First-principles data

[r2SCAN ΔSCF on r2SCAN+rVV10 geometries] hydroxylated m-ZrO2(-111) at a bridging OH coverage of 4.5 nm⁻², surface Zr atom (bonded to 6 O, and to O of the adsorbate; 1.6 Å below the adsorbate-free surface's top heavy atom; one of 2 alike) beside intact adsorbed hexafluoroacetylacetone (enol), coverage 0.75 × 10¹⁴ cm⁻² (remark: its lab check passed, but had no case like this; its calibration, in a metal, may not carry over; at best metastable, as a reacted form is lower; a bond of the surface opens; less sure for a transition metal in a compound): E_B(Zr 3d5/2) (adsorbate-free surface E_vac = 0, calibrated to one experimental line) = 185.91 eV